Task: estimate the r2SCAN+rVV10 with HSE06 band edges result for a FeAl3Si2(001)/InN(11-20) stack (remark: this method failed a lab check: a barrier's change between two metals on one substrate).
Answer: Schottky barrier Φn -0.69 eV and Schottky barrier Φp 1.38 eV

Q: What does r2SCAN+rVV10 with HSE06 band edges give for Pmmn RuB2(100) on I222 Ag2BaSnS4(010) (remark: this method failed a lab check: a barrier's change between two metals on one substrate)?
A: The Schottky barrier Φn is 0.88 eV and the Schottky barrier Φp is 0.45 eV.

Q: What does r2SCAN+rVV10 with HSE06 band edges give for a Ga(100)/GeSe(100) stack (remark: this method failed a lab check: a barrier's change between two metals on one substrate)?
A: The Schottky barrier Φn is 0.76 eV and the Schottky barrier Φp is 0.57 eV.

Q: What does r2SCAN+rVV10 with HSE06 band edges give for a TiTc(110)/K2SiF6(110) stack (remark: this method failed a lab check: a barrier's change between two metals on one substrate)?
A: The Schottky barrier Φn is 2.86 eV and the Schottky barrier Φp is 7.35 eV.

Task: estimate the r2SCAN with HSE06 band edges result for YNi3 on AlSb(001) (remark: this method failed its lab check).
Answer: Schottky barrier Φn 0.53 eV and Schottky barrier Φp 1.04 eV

Task: estimate the r2SCAN+rVV10 with HSE06 band edges result for Fd-3m YRh2(100) on Pca21 ZrO2(100) (remark: this method failed a lab check: a barrier's change between two metals on one substrate).
Answer: Schottky barrier Φn 1.35 eV and Schottky barrier Φp 4.16 eV

Task: estimate the r2SCAN+rVV10 with HSE06 band edges result for a CuTe(001)/cubic C(100) stack (remark: this method failed a lab check: a barrier's change between two metals on one substrate).
Answer: Schottky barrier Φn 3.81 eV and Schottky barrier Φp 1.49 eV

Q: What does r2SCAN+rVV10 with HSE06 band edges give for a W(110) coating on scheelite-structured PbWO4(101)?
A: The Schottky barrier Φn is 1.73 eV.

Task: estimate the r2SCAN+rVV10 with HSE06 band edges result for Pnma TiSi(210) on P2/c ZnWO4(010) (remark: this method failed a lab check: a barrier's change between two metals on one substrate).
Answer: Schottky barrier Φn 0.33 eV and Schottky barrier Φp 4.02 eV

Q: What does r2SCAN with HSE06 band edges give for ScSi on Si(111), with segregated Se (remark: this method failed its lab check)?
A: The Schottky barrier Φn is 0.47 eV and the Schottky barrier Φp is 0.65 eV.

Q: What does r2SCAN+rVV10 with HSE06 band edges give for a Gd2BiO2(001)/ZrSe3(001) stack (remark: this method failed a lab check: a barrier's change between two metals on one substrate; 4f levels left out)?
A: The Schottky barrier Φn is 0.01 eV and the Schottky barrier Φp is 0.93 eV.

Task: estimate the r2SCAN+rVV10 with HSE06 band edges result for a Ni(001) coating on C(001) (diamond type).
Answer: Schottky barrier Φn 4.28 eV
Experimentally, Ni on C (diamond) has a Schottky barrier for electrons of 4.3 eV (film, (111) face, approximate; P-doped homoepitaxial, oxygen-terminated surface, Fermi level pinned, C-V).

Task: estimate the r2SCAN+rVV10 with HSE06 band edges result for a Pb(001) coating on lithium niobate-structured LiNbO3(11−20).
Answer: Schottky barrier Φn 0.68 eV

Q: What does r2SCAN+rVV10 with HSE06 band edges give for a LaNi2(111)/GaSe(0001) [P6_3/mmc] stack (remark: this method failed a lab check: a barrier's change between two metals on one substrate)?
A: The Schottky barrier Φn is 1.20 eV and the Schottky barrier Φp is 0.60 eV.

Q: What does r2SCAN+rVV10 with HSE06 band edges give for Pm-3m ScPd3(100) on P63/mmc MnTe(10-12) (remark: this method failed a lab check: a barrier's change between two metals on one substrate)?
A: The Schottky barrier Φn is 0.58 eV and the Schottky barrier Φp is 0.49 eV.

Q: What does r2SCAN+rVV10 with HSE06 band edges give for a RuAl(110) coating on ZrO2(100) (polar orthorhombic hafnia type)?
A: The Schottky barrier Φn is 1.65 eV.

Task: estimate the r2SCAN+rVV10 with HSE06 band edges result for a HfB2(10-11)/TaRuSb(110) stack (remark: this method failed a lab check: a barrier's change between two metals on one substrate).
Answer: Schottky barrier Φn 0.73 eV and Schottky barrier Φp 0.52 eV

Q: What does HSE06 hybrid DFT give for Co substituting for Pt at the PtSi(001)/Si(001) interface (0.84 x 10^14 cm^-2) (remark: an idealized interface; the same calculation in r2SCAN failed its lab check)?
A: The electron SBH is 0.98 eV and the barrier height for hole injection from the contact is 0.17 eV.

Task: estimate the r2SCAN with HSE06 band edges result for Zr3Au on GaN(000-1) (remark: this method failed its lab check).
Answer: Schottky barrier Φn 0.42 eV and Schottky barrier Φp 2.73 eV

Q: What does r2SCAN+rVV10 with HSE06 band edges give for Pnma Pt2Ge3(100) on Pmc21 ScAlN2(100) [wurtzite (11-20)] (remark: this method failed a lab check: a barrier's change between two metals on one substrate)?
A: The Schottky barrier Φn is 2.78 eV and the Schottky barrier Φp is 1.43 eV.

Q: What does r2SCAN with HSE06 band edges give for V on GaN(0001) (remark: this method failed its lab check)?
A: The Schottky barrier Φn is 0.72 eV and the Schottky barrier Φp is 2.43 eV.

Task: estimate the r2SCAN+rVV10 with HSE06 band edges result for a MoGe2(001)/hexagonal MoTe2(0001) stack (remark: this method failed a lab check: a barrier's change between two metals on one substrate).
Answer: Schottky barrier Φn 0.28 eV and Schottky barrier Φp 0.93 eV

Q: What does r2SCAN+rVV10 with HSE06 band edges give for a TaB2(10-11)/SrAgP(10-12) stack (remark: this method failed a lab check: a barrier's change between two metals on one substrate)?
A: The Schottky barrier Φn is 0.68 eV and the Schottky barrier Φp is 0.27 eV.

Q: What does r2SCAN+rVV10 with HSE06 band edges give for the Ni(100)/α-In2Se3 monolayer (octahedral In down) contact (remark: the sheet didn't stay whole; this method failed a lab check: a barrier's change between two contacts, against spectra)?
A: The Schottky barrier Φn is 0.034 eV and the Schottky barrier Φp is 1.504 eV.

Q: What does r2SCAN+rVV10 with HSE06 band edges give for a Sb(0001) coating on B-type pentoxide-structured Nb2O5(110)?
A: The Schottky barrier Φn is 1.46 eV.

Task: estimate the r2SCAN+rVV10 with HSE06 band edges result for an Ag(111) coating on ZrO2(001) (tetragonal zirconia type).
Answer: Schottky barrier Φn 1.00 eV

Q: What does r2SCAN with HSE06 band edges give for Nb6C5 on Si(001) (remark: this method failed its lab check)?
A: The Schottky barrier Φn is 0.35 eV and the Schottky barrier Φp is 0.77 eV.

Q: What does r2SCAN+rVV10 with HSE06 band edges give for a Ni(111) coating on rhombohedral perovskite-structured LaAlO3(10−10)?
A: The Schottky barrier Φn is 2.05 eV.

Q: What does r2SCAN with HSE06 band edges give for AuGa2 on Ge(001) (remark: this method failed its lab check)?
A: The Schottky barrier Φn is 0.67 eV and the Schottky barrier Φp is -0.02 eV.

Q: What does r2SCAN with HSE06 band edges give for La2Sn5/AlGaN2(10-10) (remark: this method failed its lab check)?
A: The Schottky barrier Φn is 2.01 eV and the Schottky barrier Φp is 2.17 eV.

Task: estimate the r2SCAN meta-GGA result for Sb in place of Ge at the interface of Al(001) on Ge(001) (1.55×10¹⁴ per cm²) (remark: an idealized interface; this method failed its lab check).
Answer: electron SBH 0.14 eV and barrier height for hole injection from the contact 0.21 eV

Task: estimate the r2SCAN+rVV10 with HSE06 band edges result for an Ir(100)/InP(100) stack (remark: this method failed a lab check: a barrier's change between two metals on one substrate).
Answer: Schottky barrier Φn 0.85 eV and Schottky barrier Φp 0.53 eV